Simulation summary

H2O2 + Ge(GeH3)3(SiH2OH) → H2O + Ge(GeH3)3(OSiH2OH) (in water), undissociated molecules at 1 mol/L in pure water, no explicit solvent; ωB97M-V/SMD//B3LYP-D4 (remark: checked against only a few measurements); free energy of reaction ΔGr (T = 25 °C): -440.3 kJ/mol; electronic reaction energy ΔE: -455.7 kJ/mol
amorphous InGaZnO4 (cooled at 270 K/ps), O atom (bonded to 1 In and 3 Zn; 3.86 Å from the defect) at an O vacancy holding one H (charge +1; as H on metal; the missing O was bonded to 1 In and 3 Zn; nearest metals Zn at 1.9 Å, Zn at 1.9 Å, Zn at 2.3 Å, In at 2.4 Å and Ga at 3.6 Å); LAK on r²SCAN geometries (remark: such values missed their lab check; a learned potential made the glass); C_Q(¹⁷O): 2.48 MHz
wurtzite GaN with 16.7% Sc on the cation sublattice, the Sc atoms filling neighboring basal planes in turn, stress-free, Ga40Sc8N48 cell, single domain; r²SCAN (remark: not checked against measurements); elastic modulus C11: 321 GPa; elastic modulus C12: 126 GPa; elastic modulus C13: 106 GPa; elastic modulus C33: 335 GPa; elastic modulus C44: 74 GPa
one Co atom on free-standing monolayer h-BN with a single B vacancy; r²SCAN+rVV10 (remark: not checked against measurements; assumes that the spin changes freely; leaving the opening costs more); penetration barrier through the sheet from the landing site: 0.96 eV
baddeleyite (zirconium oxide), substitutional Ti impurity at the Zr site, charge +2, spin 1, about C1 symmetry, nucleus: Zr with 7 O at 2.02 to 2.33 Å, 2.33 Å from the atom with the most spin; DD-PBE0 on HSE06 geometries (remark: hardly checked against measurements for such a metal; a lower, rearranged state exists; the isotropic part lacks core polarization); ⁹¹Zr dipolar hyperfine term T (A∥ = a_iso + 2T): -0.18 MHz
elementary step *CoCl2 + *Al → *AlCl + *CoCl on the Al–Co-terminated (110) surface of CoAl; optB88-vdW//rev-vdW-DF2 (remark: the same calculation in rev-vdW-DF2 missed its lab check; the saddle is only one stage's, and another may be higher; a lower minimum lies just before the saddle; DFT didn't follow the whole path); transition-state energy relative to the separately adsorbed reactants: 0.02 eV
rock-salt NbC (Fm-3m), averaged over orientations, single crystal with fully diffuse surfaces; RPBE + a Boltzmann size-effect model (remark: not checked against measurements; its bulk resistivity comes from a calculation that missed its lab check); resistivity of a 5 nm wide square wire at 295 K: 36.6 μΩ cm; resistivity of a 10 nm wide square wire at 295 K: 29.1 μΩ cm; resistivity of a 20 nm wide square wire at 295 K: 25.6 μΩ cm; resistivity of a 50 nm wide square wire at 295 K: 23.7 μΩ cm
CCHCH(O)CC adsorbed on the Ru(10-15) surface; rev-vdW-DF2; shortest C-Ru distance (adsorbate C, surface Ru): 2.02 angstrom; shortest O-Ru distance (adsorbate O, surface Ru): 2.08 angstrom; longest carbon-carbon bond length in the adsorbate: 1.53 angstrom; max. C-H bond length (adsorbate): 1.11 angstrom; d(C–O) in the adsorbate: 1.48 angstrom
aqueous cleavage of the Ti-N bond of Ti(NH2)3-NHTi(NH2)3 (a cluster model of a nitrogen-rich nitride of Ti) by HF with H3O⁺, 3 further explicit waters, etchant at 1 mol/L, its parts already together, a path on which the metal first binds the new group; ωB97M-V/C-PCM//B3LYP-D4 (remark: this method missed its lab check; includes the metal's uptake of water; the metal may hold too few waters; forms with a further bridge, which can be much lower, were left out); ΔG of the reactant complex vs. separated reactants (25 °C): -528.1 kJ/mol; first transition-state free energy referenced to the reactants at infinite separation (titanium–fluorine bond formation, 25 °C): -494.9 kJ/mol; relative Gibbs energy of intermediate 1 (bond intact, new group other than H2O on the metal center, 25 °C, separated reactants = 0): -576.1 kJ/mol; ΔG‡ of TS2 (2 H transfers) measured from the separated reactants at 25 °C: -459.7 kJ/mol; ΔG(separated reactants → Int2) at 25 °C, with the bond still intact and a new ligand other than water on the metal: -512.0 kJ/mol; G(product complex) − G(separated reactants) at 25 °C: -613.5 kJ/mol
the gas-phase reaction BH2(NEtMe) → BH + HNEtMe; transition-state theory on r²SCAN-D4//PBE0-D3(BJ) (remark: not checked against measurements; the saddle lies below the separated products; the program warned about an electronic state); log10(k∞/s⁻¹) at 200 °C: -40.4; log10(k∞/s⁻¹) at 300 °C: -30.2; log10(k∞/s⁻¹) at 400 °C: -23.1
the gas-phase dissociative electron attachment e⁻ + CF3COMe → CF3⁻ + CH3CO, parent molecule: 1,1,1-trifluoroacetone; CCSD(T)//ωB97X-D3(BJ) (remark: not checked against measurements); 0 K thermochemical limit for the reaction: 1.87 eV
bare Mo(110) versus amorphous Al2O3 with 7.2 OH per nm², initial uptake of GaCl3 with no inhibitor, precursor at 10 Pa; transition-state theory on optB88-vdW//r²SCAN+rVV10 (no better than guessing on published processes) (remark: r2SCAN+rVV10 missed its lab check on sticking probabilities; first steps on ideal surfaces, not a film's selectivity; one patch of a glass that a learned potential made; the slab has a lower form; this approach missed its lab check on selectivity; uptake on Al2O3 may be too high; uptake on Mo(110) may be too high); log10 of the ratio of the uptake rate on Mo(110) to that on Al2O3 at 150 °C: 0.0; log10 of the ratio of the uptake rate on Mo(110) to that on Al2O3 at 250 °C: 0.0; log10 of the ratio of the uptake rate on Mo(110) to that on Al2O3 at 350 °C: 0.4
amorphous Ta2O5 with 4.7 OH/nm², reaction O-H* + MoO2Cl2 → O-MoOCl2(OH)* at a full inhibitor layer of ethanol (bound by EtOH + OH* → C2H5O* + H2O; 4.7 per nm²), less one molecule per cell,, 1.27 nm² cell; ωB97M-V//r²SCAN+rVV10 (remark: not checked against measurements; one patch of a glass that a learned potential made; the slab has a lower form); transition-state energy relative to the separated reactants: -0.37 eV; activation energy Ea referenced to the adsorbed state: 0.79 eV; TS energy on the inhibited surface relative to that on the uninhibited surface, each at its best site: 0.98 eV; ΔE_rxn (separated reactants → adsorbed products): -0.59 eV
bare NiAl(110) surface, W atom (bonded to 6 C) of intact adsorbed W(CO)6, coverage 1.08 per nm²; PBEsol ΔSCF on r²SCAN+rVV10 geometries (remark: its lab check passed, but had no case like this; its calibration, in a metal, may not carry over; at best metastable, as a reacted form is lower; less sure for a transition metal in a compound); W 4f7/2 XPS peak position on a Fermi-referenced binding-energy scale calibrated with one measured line: 31.88 eV
hydrogenated amorphous silicon, with 10% H (modelled as H12Si108), reaction Si-H + H2O → Si-OH + H2 of one molecule with one Si-H bond, at one 1.5 Å bond picked for a low transition state, with the attacked Si bonded to H at 1.50, Si at 2.32, Si at 2.37 and Si at 2.38 Å, and the leaving H to 1 Si; r²SCAN+rVV10 (remark: barely checked against measurements; a learned potential made the glass; other bonds change too; probably about 0.2 eV too low, to judge by coupled cluster on molecules; includes the molecule's move from another atom, where it may react more easily); barrier to reaction from the molecule's energetically most favourable state beside the bond: 1.97 eV
tBuOH adsorbed on bare Ge(100), with buckled dimers (p(2×2)), coverage 0.78 per nm², intact; r²SCAN+rVV10; sum of the net atomic Bader charges over the adsorbate: 0.03 e; E_vac(after adsorption) − E_vac(before adsorption): -0.90 eV
gaseous Hf(NMe2)3(NiPr2); PBE0-D3(BJ); shortest center-to-ligand Hf-N distance: 2.035 angstrom; longest center-to-ligand Hf-N distance: 2.038 angstrom; IAO net atomic charge on the central hafnium atom: 1.34 e; Q_Bader of the central Hf: 2.44 e
reaction Mo(CO)6* + O* → Mo(CO)5* + CO2* on the Mo(111) surface; harmonic transition-state theory on r²SCAN+rVV10//rev-vdW-DF2 (remark: the same calculation in rev-vdW-DF2 missed its lab check on barriers; a lower minimum lies just before the saddle); common logarithm of the rate constant of the forward reaction in s⁻¹ per site, at 200 °C and unit coverages: -0.4; common logarithm of the rate constant of the forward reaction in s⁻¹ per site, at 300 °C and unit coverages: 2.1; common logarithm of the rate constant of the forward reaction in s⁻¹ per site, at 400 °C and unit coverages: 3.9
Mg_Si defect in the terminating Si plane of the C54 TiSi2(111) surface, axes a < b < c, Mg relaxes off the site; RPBE on rescaled rev-vdW-DF2 geometries (remark: the same calculation in rev-vdW-DF2 missed its lab check on pure metals; the clean surface is partly reconstructed); Mg-for-Si substitution energy vs. solid magnesium and silicon: 0.35 eV; energy of segregation from the corresponding site 4.4 Å deep to this site (negative if favorable): -1.01 eV
TiN(111), with a full layer of O in the places of the next N, and H on one O in three, bis(cyclopentadienyl)cobalt adsorbed, 0.93 nm² cell; rev-vdW-DF2//r²SCAN+rVV10 (remark: not checked against measurements); molecular adsorption energy (negative if bound): -0.91 eV
bare W(110), reaction Zr(NMe2)4 → C8H23N4Zr* + H* (by C-H scission; Zr(NMe2)4 = tetrakis(dimethylamido)zirconium) at a full inhibitor layer of bis(dimethylamino)dimethylsilane (bound by SiMe2(NMe2)2 → SiC4H12N* + C2H6N*; 1.3 per nm²), less one molecule per cell,, 1.48 nm² cell; r²SCAN+rVV10 (remark: not checked against measurements); transition-state energy relative to the separated reactants: -2.16 eV; TS energy on the inhibited surface relative to that on the uninhibited surface, each at its best site: 1.62 eV; ΔE_rxn (separated reactants → adsorbed products): -3.34 eV
initially bare a-HfO2 with 5.0 HCl adsorbed per nm², removal of one surface atom as HfCl4(g), 1.20 nm² cell; HSE06//r²SCAN+rVV10 (remark: not checked against measurements; a rebuilt layer, which a real surface needn't reach; an upper bound; one patch of a glass that a learned potential made); energy required for removal at the least strongly held site found, any ligands being taken from the surface: 3.24 eV
gaseous AlMe2(NHMe)⁻, doublet, anion of: dimethyl(methylamido)aluminium; ωB97X-D3(BJ) (remark: the ion is at best metastable); Al–C distance (center to ligand): 2.001 angstrom; r(Al-N): 1.848 angstrom; C–Al–C angle: 115 degrees; minimum bond angle θ(C–Al–N): 109 degrees; ∠(C–Al–N)_max: 111 degrees
AlN (wurtzite), Sb content 25% of cation sites, stress-free, one quasi-random Al36Sb12N48 cell; r²SCAN (remark: not checked against measurements); a-axis length: 3.257 angstrom; unit-cell edge c: 5.177 angstrom
2×1 reconstruction of the Si0.5Ge0.5 (100) surface terminated with one hydrogen per dimerized atom, reaction Ge-H* + SiMe3(NMe2) → Ge-SiMe3* + HNMe2 (SiMe3(NMe2) = (dimethylamino)trimethylsilane), 1.22 nm² cell, gas at 10 Pa; transition-state theory on optB88-vdW//r²SCAN+rVV10 (remark: r2SCAN+rVV10 missed its lab check on sticking probabilities; one random arrangement of the alloy); log10 of the net rate per site in s⁻¹ at 150 °C, for this reaction in the absence of competing ones: -7.3; log10 of the net rate per site in s⁻¹ at 250 °C, for this reaction in the absence of competing ones: -6.3; log10 of the net rate per site in s⁻¹ at 350 °C, for this reaction in the absence of competing ones: -5.6; log10 of the net rate per site in s⁻¹ at 450 °C, for this reaction in the absence of competing ones: -5.0
zinc-blende carborundum, N interstitial, 3C polytype, charge 0, spin 1/2, about C2v symmetry, nucleus: Si with 4 C at 1.88 to 1.89 Å, 3.1 Å from the atom with the most spin, mean of 2 alike; DD-PBE0 on HSE06 geometries (remark: the isotropic part lacks core polarization); A_iso(²⁹Si): -5.79 MHz; silicon-29 dipolar hyperfine coupling constant (A∥ − A_iso)/2: -0.56 MHz
a-Si2N2O with 1.7 NH2, 3.4 OH and 3.4 NH surface sites per nm², band of the Si-O stretch of OH bonded to Si (the lower in wavenumber of 2 such; 2 modes per cell), 1.2 nm² cell; GGA-PBEsol (remark: not checked against measurements; one small patch, and a learned potential made the glass; rough, from few k-points); IIR per cell (in-plane, x + y): 290 km/mol
aqueous conversion of [CeF3(OH)]⁻ (tetrahedral, doublet) to [CeF3(OH)(H2O)]⁻ (trigonal bipyramidal, doublet), balanced by liquid water; ωB97M-V/SMD//B3LYP-D4 with no outer waters (remark: not checked against measurements); ΔG°(25 °C): 4.3 kJ/mol
diamond cubic Si (Fd-3m), Ni on Si's site, charge +1, spin 1/2, about C3v symmetry, nucleus: Ni with 4 Si at 2.28 to 2.29 Å, part of the defect and with the most spin; r²SCAN on HSE06 geometries (remark: transition-metal guests' couplings missed their lab check; sensitive to the k-mesh; rough, as it's sensitive to the k-mesh; the orbital term is left out, and may be large); b(⁶¹Ni) (A∥ = a_iso + 2b): -25.8 MHz
Rh(EtCp) adsorbed on Rh(211); rev-vdW-DF2; Bader net charge Q_ads: -0.05 e; ΔWF on adsorption, 1.07 nm² per adsorbate: -0.93 eV; highest unscaled harmonic adsorbate frequency ω_max: 3108 cm-1
H-decorated N dangling bond at an Si–N–Si site close to the Si3N4-on-Si(001) interface, 0.1 Å into the Si from interface 2; r²SCAN (remark: one site in one model; this method missed its lab check); N–H bond length in charge state 0: 1.013 angstrom; harmonic N-H stretch frequency at charge 0: 3515 cm-1; anharmonic N-H stretch wavenumber, charge state 0: 3361 cm-1; harmonic vibrational frequency of the N-D stretch, charge 0: 2569 cm-1; anharmonic N-deuterium stretching vibrational frequency in the 0 charge state: 2486 cm-1
rutile TiO2 with 2 Al for Ti and 1 O vacancy in 8 formula units, lowest arrangement found, (110) film clamped to the lattice of IrO2, space group Cm; r²SCAN+rVV10 (remark: not checked against measurements); strain energy relative to the unstrained cell: 125.3 meV per formula unit; mean biaxial stress (negative if compressive): 9.6 GPa; strain applied to the film plane via the basal-plane lattice parameter (tension positive): -1.32 %; in-plane strain ε∥ applied via c (> 0 for tension): 7.01 %